At the ωB97X-D3(BJ) level, the transition state for gas-phase oxidative addition of HF to RhCl3 to give RhHCl3F (triplet path) shows a F-H distance (breaking bond) of 1.60 Å, a F-H Mayer bond order (breaking bond) of 0.16, a Rh-F distance (forming bond) of 1.95 Å, a Rh-F Mayer bond order (forming bond) of 0.59, a Rh-H distance (forming bond) of 1.53 Å and a Rh-H Mayer bond order (forming bond) of 0.73.